{"compound": "Y3TaPd12", "space_group": "P4/mmm, #123", "system": "Vac_Pd^0 (site 2 of 5), 32 atoms per supercell", "method": "r2SCAN+SOC", "DOS near EF (about ±0.4 eV) [states/eV per atom]": 0.256}
{"compound": "NiAl5(10-10) surface", "space_group": "P-3m1, #164", "system": "thickness t = 4.9 Å", "method": "MS0", "remark": "doubtful", "DOS near EF (about ±0.2 eV) [states/eV per atom]": 0.450}